transition-state theory on RPBE//r2SCAN+rVV10 predicts that the reaction CoCp(CO)2 → Co(C5H5)(CO)* + CO (neutral ligand's displacement) on alpha-cristobalite SiO$_2$ (101) surface, single silanol coverage 4.9 /nm² (1.63 nm² supercell) (remark: not checked against measurements; the products lie above the transition state) has a log10 of the rate of crossing the barrier in s⁻¹ (from the gas at 1 Torr, per free site, 100 °C) of -28.6, a log10 of the rate of crossing the barrier in s⁻¹ (from the gas at 1 Torr, per free site, 200 °C) of -22.4, a log10 of the rate of crossing the barrier in s⁻¹ (from the gas at 1 Torr, per free site, 300 °C) of -18.3 and a log10 of the rate of crossing the barrier in s⁻¹ (from the gas at 1 Torr, per free site, 400 °C) of -15.4.